formula; symmetry; case; functional; result
TaNbN2; P-6m2; -; DFT-LDA; "a-axis length 2.917 Å; cell parameter along the c axis 5.702 Å; mass density 11.93 g cm⁻³; mean NN distance 2.204 Å; min. Nb–1NN distance 2.210 Å; longest Nb bond length in the first coordination shell 2.210 Å"
C3 Nb2 Ta1; Immm; (001)-plane biaxial strain: +0.5%; DFT (PBE); "a-axis length 3.187 Å; b 4.497 Å; cell parameter along the c axis 9.488 Å; mass density 9.838 g cm⁻³; mean NN distance 2.240 Å; min. Ta–1NN distance 2.230 Å"